LaKTe₂ (R3̄m, rhombohedral) was studied in r2SCAN+rVV10, where its magnetic moment per atom equals 0.00 Bohr magnetons per atom. beta-antimony dioxide was studied in DFT (r2SCAN), where its magnetic moment per atom equals 0.00 Bohr magnetons per atom.